{"formula": "amorphous In-Ga mixed oxide with a molar In-to-Ga ratio of 1:1", "case": "O atom (bonded to 3 In and 1 Ga; 3.65 Å from the defect) at interstitial H (charge -1; as H on metal; nearest metals Ga at 1.7 Å, In at 2.0 Å, Ga at 2.7 Å, In at 3.3 Å and In at 3.3 Å)", "xc": "LAK on r2SCAN geometries", "remark": "such values missed their lab check; a learned potential made the glass; usually not the lowest form at this charge", "oxygen-17 quadrupolar coupling C_Q [MHz]": -2.99}
{"formula": "amorphous indium gallium zinc oxide with an atomic ratio of In:Ga:Zn = 5:1:3", "case": "O atom (bonded to 2 In and 2 Zn; 3.14 Å from the defect) at an O vacancy (charge 0; the missing O was bonded to 1 Ga and 2 Zn; nearest metals Ga at 1.6 Å, Zn at 1.7 Å, Zn at 1.7 Å, Zn at 3.0 Å and Zn at 3.2 Å)", "xc": "LAK on r2SCAN geometries", "remark": "such values missed their lab check; a learned potential made the glass", "oxygen-17 quadrupolar coupling C_Q [MHz]": -2.48}